Computed values

Q: What does DFT-PBEsol give for a neutral Au-on-Se antisite in AuTeSe (P2/c) (24-atom cell)?
A: The DOS within ~0.4 eV of EF is 0.386 states/eV per atom.

Task: estimate the r²SCAN+SOC result for Sn2CuLa8 (P-1, #2).
Answer: DOS within ~0.4 eV of EF 1.055 states/eV per atom